Ti5Si2P2 [Cmce] | r2SCAN | DOS at the Fermi level 0.31 per eV per atom
Mg2Ru5AlB2 [P4/mbm, No. 127] | r2SCAN | DOS at the Fermi level 0.71 per eV per atom
Au7Sn2Ge2 [C2/m] | r2SCAN | DOS at the Fermi level 0.37 per eV per atom
CaPd2Au5 [Pbam, No. 55] | r2SCAN | DOS at the Fermi level 0.25 per eV per atom
MgIrIn2 [Cmcm, No. 63] | r2SCAN | DOS at the Fermi level 0.34 per eV per atom
CaAuBi [F-43m] | r2SCAN+rVV10 | DOS at the Fermi level 0.090 per eV per atom
La6P3SeS2 [C2/m, No. 12] | r2SCAN+rVV10 | DOS at the Fermi level 0.37 per eV per atom
Sc3Rh4Sb [R-3m, No. 166] | r2SCAN | DOS at the Fermi level 0.67 per eV per atom
Ca2AuP [Amm2, No. 38] | r2SCAN | DOS at the Fermi level 0.13 per eV per atom
Pu7GeBr12 [R-3, No. 148] | r2SCAN+U | DOS at the Fermi level 0.68 per eV per atom
Zr4AlSi [P4/mcc, No. 124] | r2SCAN | DOS at the Fermi level 0.73 per eV per atom
Ba8In2Ge [C2/m, No. 12] | r2SCAN | DOS at the Fermi level 0.36 per eV per atom